tetragonal LaRhCuSn2 (space group P4/nmm, tetragonal)
functional: r2SCAN
unscreened free-electron (Drude) plasma energy: 4.64 eV
unscreened plasma energy (minimum over polarisation directions): 3.58 eV
lowest-energy plasmon: 13.23 eV
Q_LSP (−ε′/ε″) at 633 nm: 0.16
opaque-surface solar absorptance α_sol: 42 %
daylight transmittance of a 10 nm film: 36 %

tetragonal ErNi4P2 (space group P42/mnm, tetragonal)
functional: r2SCAN
ε″ (interband, 0.5 eV): 110
ε″ (interband, 0.75 eV): 52
ε″ (interband, 1 eV): 31
ε″ (interband, 1.25 eV): 24
ε″ (interband, 1.5 eV): 19
ε″ (interband, 2 eV): 13

Ca2PtSi2 (space group C2/m)
functional: r2SCAN
remark: metallic, and in good metals electrons carry most of the heat
B/G ratio: 1.70
longitudinal acoustic velocity: 5.01 km s⁻¹
vt: 2.88 km s⁻¹
average sound speed v_avg: 3.19 km s⁻¹
θ_Debye: 346 K
theoretical minimum κL: 0.79 W/m-K

DyCuPb (space group P63/mmc)
functional: r2SCAN
hyperbolic spectral bandwidth Δ(ħω): 0.10 eV
average interband ε₂ between 800 and 2500 nm: 29